tetragonal (P42/nmc) ZrO2 with Zn on 3.12% of the cation sites and Mo on 3.12% of the cation sites, stress-free, one quasi-random Zr30ZnMoO64 cell; r²SCAN+rVV10; mean bond length around Zn: 2.064 angstrom